Calculated properties

Li₉Bi₂Sb in Immm by PET-MAD-S 1.6 (machine-learned potential) → mean atomic volume 18 A^3/atom
Cu₂AgTeS₃Cl in Cm by PBE+D3(BJ) → mean atomic volume 21 A^3/atom
arsenopyrite-type RuSbTe in P2₁/c by PBEsol → mean atomic volume 22 A^3/atom
NaBiSe2 in I41/amd by LDA → mean atomic volume 25 A^3/atom